amorphous In-Ga-Zn oxide (In:Ga:Zn = 3:1:2), O atom (neighbours Zn at 2.04 Å (which has 5 O), In at 2.10 Å (5 O), In at 2.18 Å (5 O), In at 2.28 Å (5 O); 2.36 Å from the defect) at an O vacancy (charge +2; the missing O was bonded to 4 In; nearest metals In at 2.3 Å, In at 2.4 Å, In at 2.5 Å, In at 2.6 Å and Ga at 3.5 Å), 1 eV broadening, energy scale calibrated to ZnO's measured peak by LAK with a full core hole on r²SCAN geometries (remark: not checked against measurements; a learned potential made the glass) => O K-edge XANES peak height (absolute cross section, peak 1 of 5) 1.09 Mb, oxygen K-edge photoabsorption cross section at peak 2 of 5 0.66 Mb, σ_abs at the 3rd of 5 O K-edge peaks 0.72 Mb, O K-edge XAS intensity at the top of peak 4 of 5 (as a cross section) 0.46 Mb, O K-edge XAS intensity at the top of peak 5 of 5 (as a cross section) 0.47 Mb
bare Ir(111), band of the antisymmetric deformation of CH3 bonded to Al and Ir (the higher in wavenumber of 2 such; one mode per cell) at the reacting site before the step Cl* + AlMe2* → AlMe2Cl (earlier: AlMe2Cl monomer dissociates at its bond to Cl), 1.0 nm² cell by rev-vdW-DF2 (remark: such values missed their lab check in r2SCAN+rVV10) => harmonic frequency 1421 cm^-1
Hf0.5Zr0.5O2:N,F in the polar Pca21 orthorhombic phase, 3.12% N and 3.12% F anion-site substitution, stress-free, one quasi-random Hf16Zr16O60N2F2 cell, uniform polarization reversal with the polar and spacer layers swapping roles by HSE06 on r²SCAN+rVV10 geometries (remark: not checked against measurements) => polarization switching barrier 75.9 meV per formula unit
In [I4/mmm], body-centred tetragonal structure, in shear on (011) along [100], other stresses relaxed by RPBE (remark: not checked against measurements; in r2SCAN the structure is unstable, or nearly so, even before it's strained; so low a stress is rough, and there may be a later peak; the functionals may not fail in the same way; earlier instabilities weren't tested) => engineering shear strain at peak shear stress 20 %
polar orthorhombic (Pca21) HfO2 with Er on 6.25% of the cation sites and compensating vacancies on 1.56% of the O sites, (111) film at +2% biaxial strain, one quasi-random Hf30Er2O63 cell, uniform polarization reversal with oxygen crossing the cation planes, through Pbcm by GGA-PBEsol (remark: not checked against measurements) => polarization switching barrier 175.1 meV per formula unit, E_reversed − E_initial (dopants fixed in place) -3.1 meV per formula unit, P_s = ΔP/2 along the c axis 70.1 μC cm⁻²
a-InGaO (In:Ga = 2:1), O atom (bonded to 2 In and 1 Ga; to 2 In and 2 Ga without the defect; 2.83 Å from the defect) at interstitial H (charge +1; as a hydroxyl; nearest metals In at 2.5 Å, In at 2.6 Å, In at 2.8 Å, Ga at 2.9 Å and In at 3.0 Å) by r²SCAN (remark: such values missed their lab check; a learned potential made the glass; includes a lasting rearrangement of the glass) => oxygen-17 quadrupolar coupling C_Q 5.84 MHz, η_Q 0.24
interstitial Ti in amorphous HfO2, charge 0, mean over cells' lowest sites by DD-PBE0 on r²SCAN geometries (remark: not checked against measurements; a learned potential made the glass; an electronic state is unsure; the glass settled further in some cells) => E_sol (ref. free Ti atom) -3.58 eV
alpha-aluminum oxide, Cu interstitial (Cu(i)), charge +2, 1 unpaired electron, no free-carrier scattering, 1e20 defects/cm³ by HSE06 (partly with r²SCAN force constants) + T-matrix and Boltzmann transport (remark: the same calculation in r2SCAN missed its lab check on dopants that give free carriers; the defect's scattering is probably a little low; leaves out scattering by the defect's spin or reorientation) => lattice thermal conductivity perpendicular to the c axis at 300 K 26.1 W m-1 K-1, phonon thermal conductivity parallel to the c-axis at T = 300 K 27.2 W m-1 K-1
bare RuAl(110), ordered monolayer of the thiol C6H5F9S (R-SH → RS* + ½ H2, R = 1H,1H,2H,2H-perfluorohexyl), 3.19 molecules per nm², 2 per cell by BEEF-vdW on rev-vdW-DF2 geometries (remark: not checked against measurements; r2SCAN+rVV10's magnetism here may be an artefact) => monolayer formation energy per molecule from the uncoated substrate and the vapor (negative values favorable) -2.34 eV, work function of the bare surface 4.91 eV
diamond(100)-(2×1), with one H on each dimer atom, after replacing 4.0 H per nm² by Cl, reaction H(surface) + 1/2 Cl2(g) → Cl(surface) + 1/2 H2(g), 1.01 nm² cell by rev-vdW-DF2//r²SCAN+rVV10 (remark: r2SCAN+rVV10 missed its lab check on metals) => mean ΔE_rxn from zero up to this coverage -0.31 eV
antimony-doped TiO2 in the anatase (I41/amd) structure (Sb on 3.12% of Ti sites, 9.1×10²⁰ Sb atoms per cm³), periodic array of neutral dopants, at the undoped r2SCAN lattice, no spin-orbit coupling by TASK on r²SCAN geometries (remark: not checked against measurements) => E_F − E_C (undoped host with the same number of electrons in jellium) 0.303 eV
single Ga adatom on 1L-MoTe2 by HSE06+D3(BJ)//r²SCAN+rVV10 (remark: the same calculation in r2SCAN+rVV10 missed its lab check on metal adatoms; D3's coefficients switch near this geometry) => adatom adsorption energy, E_ads = E(slab+atom) − E(slab) − E(atom) -1.742 eV
SiO2 on Si(001) (model 2), Si dangling bond (backed by three Si, a model of the Pb1 centre) near the interface, 1.1 Å into the Si from interface 2, total charge 0, reaction: Si• + H2O → Si-OH + H by RPBE + transition-state theory with a kT/h prefactor (remark: one path at one site in one model; the released atom ends up bonded, not free; not checked against measurements) => lg(k_f/s⁻¹), ZPE-corrected, at 125 °C 7.0, lg(k_f/s⁻¹), ZPE-corrected, at 400 °C 9.7, log10 of the ZPE-corrected reverse rate constant in s⁻¹ at 125 °C 6.7, log10 of the ZPE-corrected reverse rate constant in s⁻¹ at 400 °C 9.5
Ti on Ga's site with added H near the interface of amorphous Al2O3 on β-Ga2O3(-201), 2.3 Å into the β-Ga2O3 from interface 1 by HSE06 (remark: one site in one model; its depth differs with its charge; not checked against measurements) => binding energy (positive if bound) relative to interstitial H 4.3 Å into the β-Ga2O3 (Fermi level at the VBM of β-Ga2O3) -0.05 eV, binding energy (positive if bound) relative to interstitial H 4.3 Å into the β-Ga2O3 (Fermi level at mid-gap of β-Ga2O3) -0.05 eV, binding energy (positive if bound) relative to interstitial H 4.3 Å into the β-Ga2O3 (Fermi level at the CBM of β-Ga2O3) 0.13 eV
Ti5Si3 (pentatitanium trisilicide) [P6_3/mcm], H interstitial (H(i)), most stable site, H next to 6 Ti by r²SCAN (remark: rough, from a coarse k-mesh) => relaxation volume -0.5 Å^3
N_O+H near the a-SiO2/a-InGaZnO4 interface (model 2), 3.5 Å into the amorphous InGaZnO4 from interface 2 by r²SCAN (remark: one site in one model; this method missed its lab check) => N-H bond distance, charge state 0 1.018 Å, harmonic N-H stretch wavenumber, charge state 0 3465 cm^-1, anharmonic nitrogen-hydrogen stretching wavenumber, charge 0 3317 cm^-1, harmonic N-D stretch wavenumber at charge state 0 2532 cm^-1, N-D stretch frequency including anharmonicity, defect charge 0 2452 cm^-1
4H-SiC [P63mc], W on Si's site, 4H polytype, quasi-cubic (k) Si site, charge +1, 1 unpaired electron, no free-carrier scattering, 1e20 defects/cm³, averaged over directions by PBEsol (partly with r²SCAN force constants) + T-matrix and Boltzmann transport (remark: the same calculation in r2SCAN missed its lab check on dopants that give free carriers; the defect's scattering is probably a little low; leaves out scattering by the defect's spin or reorientation; rough, as its electronic state depends on the k-points; the force constants are rough; sensitive to a small gap between the defect's levels) => lattice thermal conductivity κ_L at 300 K including only the force-constant perturbation of the defect 147 W m-1 K-1
hexagonal lanthana, substitutional Ni impurity at the La site (NiLa), net spin 6 μB at charge +3 and 5 μB at charge +2 by r²SCAN (remark: the same atoms are lower as another defect; the spin is unsure; one charge would lose its carrier to a band; the host itself traps this carrier about as well; this method missed its lab check) => charge-state transition level (+3/+2) referenced to the VBM -0.10 eV, charge-state transition level (+3/+2) under the CBM 4.32 eV
[TiO(C2H5NO2)2(H2O)3]²⁺ dissolved in water, distorted octahedral, singlet, ligand bound by 2 carboxyl O, protonated at amine N ×2; ligand, in any protonation state: glycinate by ωB97M-V/SMD//B3LYP-D4 with no outer waters => Wiberg bond order, Ti–carboxyl O (minimum) 0.22, maximum bond order (Wiberg) between Ti and a coordinated carboxyl O 0.50, Ti–oxo Wiberg bond index 2.01, lowest Ti–OH2 Wiberg bond index 0.34, maximum titanium–water bond order (Wiberg) 0.43
amorphous In-Ga oxide (In:Ga = 1:2), O atom (bonded to 2 In and 1 Ga; to 2 In and 2 Ga without the defect; 3.98 Å from the defect) at interstitial H (charge -1; as a hydroxyl; nearest metals Ga at 2.4 Å, Ga at 2.5 Å, Ga at 2.6 Å, Ga at 2.6 Å and In at 2.8 Å) by HSE06 on r²SCAN geometries (remark: such values missed their lab check; a learned potential made the glass; metals trap two of the electrons, and in HSE06 such forms are almost never as stable as charge +1; includes a lasting rearrangement of the glass; the sign means little, as η is near 1) => oxygen-17 quadrupolar coupling C_Q 3.91 MHz
amorphous InGaZnO4 with a surface OH density of 6.9 nm⁻², band of the C-C stretch of CH3 bonded to C (the lower in wavenumber of 2 such; 2 modes per cell) at the reacting site before the step O-SiH2(NEt2)* + H2O → O-SiH2(OH)* + HNEt2 (earlier: SiH2(NEt2)2 binds at O-H and loses NEt2 as HNEt2), 1.2 nm² cell by rev-vdW-DF2 (remark: such values missed their lab check in r2SCAN+rVV10; one small patch, and a learned potential made the glass) => intensity-weighted band centre (harmonic) 904 cm^-1
bare GaN(10-10), band of the skeletal bend at N bonded to two C and two Ga (mixed with the skeletal bend at Ga bonded to four N; the lower in wavenumber of 2 such; one mode per cell) at the reacting site after the step Hf(NMe2)4 → Hf(NMe2)3* + NMe2*, 1.0 nm² cell by GGA-PBEsol (remark: not checked against measurements; the product may have lower forms; rough, from few k-points) => in-plane infrared intensity I_x + I_y per cell 120 km/mol
alpha-cristobalite SiO2 (101) surface carrying 4.9 × 10¹⁴ single silanols/cm², band of the umbrella of CH3 bonded to C (6 modes per cell) at the reacting site after the step O-H* + Hf(OiPr)4 → O-Hf(OiPr)3* + iPrOH, 1.6 nm² cell by rev-vdW-DF2 (remark: not checked against measurements; the product may have lower forms) => IR intensity per cell with the field normal to the surface 19 km/mol
the reaction SiH2Cl2* → SiH2Cl* + Cl* on Si-terminated MnP-type RhSi(011) (axes b < a < c) precovered with 4.4 PF3 per nm², 1.58 nm² cell by harmonic transition-state theory on RPBE//rev-vdW-DF2 (remark: the reactant is unbound in this method, so this means little) => log10 of the forward rate constant in s⁻¹ at 200 °C -16.0, log10 of the forward rate constant in s⁻¹ at 300 °C -11.2, log10 of the forward rate constant in s⁻¹ at 400 °C -7.9